Computed values

Within r2SCAN, CsAuTl (P21/c) is found to have an electrons per atom (filled shells, Cs 5p) of 5.9, a band centre from the Fermi level (filled shells, Cs 5p) of -10.12 eV, an electrons per atom (filled shells, Au 5d) of 9.7, a band centre from the Fermi level (filled shells, Au 5d) of -4.18 eV, an electrons per atom (filled shells, Tl 6s) of 1.7 and a band centre from the Fermi level (filled shells, Tl 6s) of -6.39 eV.
Within r2SCAN, Ca2Ru2C3 (P21/c) is found to have an electrons per atom (filled shells, Ru 4d) of 7.0, a band centre from the Fermi level (filled shells, Ru 4d) of -4.11 eV, an electrons per atom (filled shells, C 2p) of 3.4 and a band centre from the Fermi level (filled shells, C 2p) of -4.32 eV.
Pb2UO5 (C2/c) was studied in r2SCAN, where its electrons per atom (filled shells, Pb 6s) equals 1.8, its band centre from the valence band top (filled shells, Pb 6s) equals -5.50 eV, its electrons per atom (filled shells, Pb 6p) equals 0.9, its band centre from the valence band top (filled shells, Pb 6p) equals -3.04 eV, its electrons per atom (filled shells, U 6d) equals 1.7 and its band centre from the valence band top (filled shells, U 6d) equals -3.58 eV.
CaZn(AsO4)F (C2/c) was studied in r2SCAN, where its electrons per atom (filled shells, Zn 3d) equals 9.9, its band centre from the valence band top (filled shells, Zn 3d) equals -3.50 eV, its electrons per atom (filled shells, As 4s) equals 0.5, its band centre from the valence band top (filled shells, As 4s) equals -8.27 eV, its electrons per atom (filled shells, As 4p) equals 1.2 and its band centre from the valence band top (filled shells, As 4p) equals -4.54 eV.
Within r²SCAN+U, TbFe3(BO3)4 (P3121) is found to have an electrons per atom (filled shells, O 2p) of 5.0 and a band centre from the valence band top (filled shells, O 2p) of -3.15 eV.
Gd(SeO3)Cl (Pnma) was studied in r2SCAN, where its electrons per atom (filled shells, Cl 3p) equals 5.5, its band centre from the valence band top (filled shells, Cl 3p) equals -1.14 eV, its electrons per atom (filled shells, O 2p) equals 4.8 and its band centre from the valence band top (filled shells, O 2p) equals -2.37 eV.
Within r2SCAN, YSc2Ru2 (P4/mbm) is found to have an electrons per atom (filled shells, Y 4d) of 2.1, a band centre from the Fermi level (filled shells, Y 4d) of -2.04 eV, an electrons per atom (filled shells, Sc 3d) of 1.7, a band centre from the Fermi level (filled shells, Sc 3d) of -2.02 eV, an electrons per atom (filled shells, Ru 4d) of 7.6 and a band centre from the Fermi level (filled shells, Ru 4d) of -1.88 eV.
Y3RuSn3 (C2/m) was studied in r2SCAN, where its electrons per atom (filled shells, Sn 5p) equals 2.9 and its band centre from the Fermi level (filled shells, Sn 5p) equals -2.60 eV.
Within r²SCAN+rVV10, C10H11ClO3 (Cc) is found to have an electrons per atom (filled shells, C 2p) of 2.7, a band centre from the valence band top (filled shells, C 2p) of -5.55 eV, an electrons per atom (filled shells, H 1s) of 0.7, a band centre from the valence band top (filled shells, H 1s) of -5.87 eV, an electrons per atom (filled shells, O 2p) of 4.2 and a band centre from the valence band top (filled shells, O 2p) of -4.88 eV.
LaCu9Ag2 (R-3m) was studied in r2SCAN, where its electrons per atom (filled shells, La 5d) equals 2.7, its band centre from the Fermi level (filled shells, La 5d) equals -3.06 eV, its electrons per atom (filled shells, La 4f) equals 0.2, its band centre from the Fermi level (filled shells, La 4f) equals -2.52 eV, its electrons per atom (filled shells, Cu 3d) equals 9.8 and its band centre from the Fermi level (filled shells, Cu 3d) equals -3.03 eV.
BaMg3TiN4 (Cm) was studied in r2SCAN, where its electrons per atom (filled shells, Ba 5p) equals 5.9, its band centre from the valence band top (filled shells, Ba 5p) equals -11.88 eV, its electrons per atom (filled shells, Ti 3d) equals 2.4, its band centre from the valence band top (filled shells, Ti 3d) equals -2.37 eV, its electrons per atom (filled shells, N 2p) equals 4.7 and its band centre from the valence band top (filled shells, N 2p) equals -1.70 eV.
YRhPtSi2 (P4/nmm) was studied in r2SCAN, where its electrons per atom (filled shells, Si 3p) equals 2.8 and its band centre from the Fermi level (filled shells, Si 3p) equals -4.23 eV.